1. TaTi2Fe [Ama2]: r²SCAN-L calculated bandgap 0.00 eV
2. Cs4BeP2 [R-3m]: HLE17 calculated bandgap 1.88 eV